DFT results

Within WC, TeSe3 (Cmmm, No. 65) is found to have a density of states within about 0.4 eV of the Fermi level of 0.567 states/eV per atom.

Al6N5P (P3m1, No. 156) (+2% biaxial strain parallel to (0001)) was studied in RPBE, where its density of states within about 0.4 eV of the Fermi level equals 0.044 states/eV per atom.